With r2SCAN + spin-orbit coupling, we obtain for NaMg4(AsO4)3 (I-42d) a valence-band spin splitting of 1 meV and a conduction-band spin splitting Δ_c of 0.00 meV.
Calculations on ZrSnS4 (zirconium tin sulfide) (#31) with r2SCAN + spin-orbit coupling yield a valence-band spin splitting of 3 meV and a conduction-band spin splitting Δ_c of 0.00 meV.
Calculations on IrS4Sb (#12) with r2SCAN + spin-orbit coupling yield a valence-band spin splitting of 0.00 meV, an α (VB spin splitting) of 0.00 eV Å, a conduction-band spin splitting Δ_c of 0.00 meV and a k-linear conduction-band spin-splitting coefficient of 0.00 eV Å.
With r2SCAN + spin-orbit coupling, we obtain for AgNpO4 (silver neptunium oxide) (#14) a valence-band spin splitting of 0.00 meV, an α (VB spin splitting) of 0.00 eV Å, a conduction-band spin splitting Δ_c of 0.00 meV and a k-linear conduction-band spin-splitting coefficient of 0.00 eV Å.
With r2SCAN + spin-orbit coupling, we obtain for CaHgGa2Br8 (R-3) a valence-band spin splitting of 0.00 meV, an α (VB spin splitting) of 0.00 eV Å, a conduction-band spin splitting Δ_c of 0.00 meV and a k-linear conduction-band spin-splitting coefficient of 0.00 eV Å.
Calculations on Ba4PtRe2O12 (C2/m) with r2SCAN + spin-orbit coupling yield a valence-band spin splitting of 0.00 meV, an α (VB spin splitting) of 0.00 eV Å, a conduction-band spin splitting Δ_c of 0.00 meV and a k-linear conduction-band spin-splitting coefficient of 0.00 eV Å.
Calculations on Mg3HfTi2N6 (C2/m) with r2SCAN + spin-orbit coupling yield a valence-band spin splitting of 0.00 meV, an α (VB spin splitting) of 0.00 eV Å, a conduction-band spin splitting Δ_c of 0.00 meV and a k-linear conduction-band spin-splitting coefficient of 0.00 eV Å.
Calculations on NaMgHSe (R-3m) with r2SCAN + spin-orbit coupling yield a valence-band spin splitting of 0.00 meV, an α (VB spin splitting) of 0.00 eV Å, a conduction-band spin splitting Δ_c of 0.00 meV and a k-linear conduction-band spin-splitting coefficient of 0.00 eV Å.
Calculations on Li4GeSiO6 (C2) with r2SCAN + spin-orbit coupling yield a valence-band spin splitting of 0.00 meV and a conduction-band spin splitting Δ_c of 0.00 meV.
Calculations on Cl2CsI (#166) with r2SCAN + spin-orbit coupling yield a valence-band spin splitting of 0.00 meV, an α (VB spin splitting) of 0.00 eV Å, a conduction-band spin splitting Δ_c of 0.00 meV and a k-linear conduction-band spin-splitting coefficient of 0.00 eV Å.
With r2SCAN + spin-orbit coupling, we obtain for C3H4N6O (#14) a valence-band spin splitting of 0.00 meV, an α (VB spin splitting) of 0.00 eV Å, a conduction-band spin splitting Δ_c of 0.00 meV and a k-linear conduction-band spin-splitting coefficient of 0.00 eV Å.
Calculations on beta-GaTe with r2SCAN + spin-orbit coupling yield a valence-band spin splitting of 0.00 meV, an α (VB spin splitting) of 0.00 eV Å, a conduction-band spin splitting Δ_c of 0.00 meV and a k-linear conduction-band spin-splitting coefficient of 0.00 eV Å.
With r2SCAN + spin-orbit coupling, we obtain for NbC2H6SeCl5 (Cmc21) a valence-band spin splitting of 3 meV, an α (VB spin splitting) of 0.07 eV Å and a conduction-band spin splitting Δ_c of 7 meV.
Calculations on Zn3ScGaO6 (zinc scandium gallium oxide) (#160) with r2SCAN + spin-orbit coupling yield a valence-band spin splitting of 0.00 meV and a conduction-band spin splitting Δ_c of 0.00 meV.
Calculations on ILiMgSe (#160) with r2SCAN + spin-orbit coupling yield a valence-band spin splitting of 0.00 meV and a conduction-band spin splitting Δ_c of 0.00 meV.
With r2SCAN + spin-orbit coupling, we obtain for BiMoNaO8W (#82) a valence-band spin splitting of 14 meV and a conduction-band spin splitting Δ_c of 460 meV.